{"compound": "amorphous In-Ga oxide (In:Ga = 1:1)", "system": "Ga atom (bonded to 4 O; 3.67 Å from the defect) at interstitial H (charge +1; as a hydroxyl; nearest metals Ga at 2.3 Å, Ga at 2.5 Å, In at 2.7 Å, In at 2.8 Å and Ga at 3.3 Å)", "method": "LAK on r2SCAN geometries", "remark": "such values missed their lab check; a learned potential made the glass; includes a lasting rearrangement of the glass", "⁷¹Ga quadrupole coupling C_Q (eQV_zz/h) [MHz]": 20.9}
{"compound": "hydroxylated m-HfO₂(-111) with terminal and bridging OH coverages of 2.3 and 2.3 nm⁻²", "system": "surface Hf atom (bonded to 6 O, and to N of the adsorbate; 1.6 Å below the adsorbate-free surface's top heavy atom) beside the adsorbed product of the step O-Ta(NMe2)4* + H2O → O-Ta(NMe2)3(OH)* + HNMe2 (earlier: Ta(NMe2)5 binds at O-H and loses NMe2 as HNMe2), areal coverage of 0.76 per square nanometer", "method": "PBEsol ΔSCF on r2SCAN+rVV10 geometries", "remark": "its lab check passed, but had no case like this; its calibration, in a metal, may not carry over; the product may have lower forms; less sure for a transition metal in a compound", "Hf 4f7/2 BE (vs. E_vac of the adsorbate-free surface, one-point calibration to experiment) [eV]": 20.87}
{"compound": "amorphous In-Ga-Zn-O (In:Ga:Zn = 2:1:3)", "system": "O atom (bonded to 1 In, 1 Ga and 1 Zn; 3.43 Å from the defect) at interstitial H (charge +1; as a hydroxyl; nearest metals In at 2.5 Å, In at 2.7 Å, In at 2.8 Å, Zn at 2.9 Å and Zn at 3.1 Å)", "method": "r2SCAN", "remark": "such values missed their lab check; a learned potential made the glass", "¹⁷O C_Q [MHz]": 4.55, "quadrupolar asymmetry": 0.80}
{"compound": "a shorted capacitor of polar (Pca21) HfO2 (001) between Si-ended MoSi2(001) electrodes", "system": "8 cation planes thick, tetragonal MoSi2 strained to fit the film, abrupt single-domain model, polarization counted from cubic fluorite, polarized from bottom to top, with one O moved from the film's outermost layer into the electrode at the bottom interface, one per 52 Å², neutral cell", "method": "PBEsol with a finer k-mesh on r2SCAN+rVV10 geometries", "remark": "the same calculation in r2SCAN+rVV10 missed its lab check", "E(O moved into electrode) − E(O on its original site) [eV]": 3.53}